Simulation summary

With rev-vdW-DF2//r²SCAN+rVV10, we obtain for EtSH adsorbed on bare AlN(10-10) (coverage 1.08 per nm², intact) (remark: not checked against measurements; at best metastable, as a reacted form is lower in r2SCAN+rVV10) an Ead (negative values indicate attraction to the surface) of -1.31 eV.